DFT results

substitutional Ta on Al sites at the Σ3 (111)[1-10] STGB in CsCl-structured NiAl, solute coverage 1.76 atoms/nm²; r²SCAN; minimum Ta-Ni distance 2.60 Å; minimum Ta-Al distance 2.97 Å; net Bader charge of the Ta solute atom 1.25 e; solute-induced expansion normal to the boundary (relative to the clean boundary) 0.06 Å